{"formula": "rhombohedral ordered SnSe1.75S0.25", "sg": "R3m, rhombohedral", "xc": "PBEsol+D3(BJ)", "remark": "doubtful: it includes the strain energy of another functional's geometry", "energy of mixing from SnS2 and SnSe2 in the Fd-3m structure [meV/atom]": 1.683}